First-principles data

Crystal	Symmetry	System	Method	Remark	b-axis lattice thermal conductivity at 300 K (BTE, r2SCAN) with the atomic mass of one element changed [W/m-K]	κ_L along c at 300 K (r2SCAN BTE, mass of one atomic species changed) [W/m-K]
InNbRu2	Fm-3m, no. 225	temperature: 300, mass of: Nb, mass: 50.9	Boltzmann equation in r2SCAN+rVV10, with Nb's mass set to 50.9	without scattering by electrons	18.86	18.86
MgCo2O4	P4122	temperature: 300, mass of: Co, mass: 27.0	Boltzmann equation in r2SCAN, with Co's mass set to 27	without scattering by spins	33.49	35.46